Calculated properties

With DD-r2SCANH with spin-orbit coupling, we obtain for monoclinic TlTeF5 (P21/m) a bandgap difference (lowest direct − fundamental, DD-r2SCANH) of 0.22 eV.
In experiments on BiOBr (P4/nmm), the ionisation energy is 5.94 eV (as-prepared powder, UPS). Calculations on the (001) surface plane of matlockite-type bismuth oxybromide with band alignment in G0W0 (on r2SCAN's bands) yield a G0W0 ionization potential of 8.34 eV and an electron affinity χ of the lowest-energy surface from G_0W_0 of 4.83 eV.
With r2SCAN+rVV10, we obtain for monoclinic Pd7Au2Bi intermetallic (C2/m) an E_form of -0.17 eV per atom.
With VASP (PBE, rigid bands), we obtain for H|Si5|H at −0.7% strain with 8×10¹² holes per cm² a band gap change due to the Stark effect of -49 meV.